DFT results

crystal & symmetry & case & functional & remark & highest zone-center phonon [cm⁻¹] \\
\hline
ordered Si$_{0.25}$Ge$_{0.75}$ & R3m & +1.5% (0001) biaxial strain & GFN1-xTB (tight binding) & without LO-TO splitting & 316 \\
PbZn$_{6}$S$_{6}$Se & R3m & constrained to the Zn$_{6}$HgS$_{6}$Se lattice & PBEsol & without LO-TO splitting & 370 \\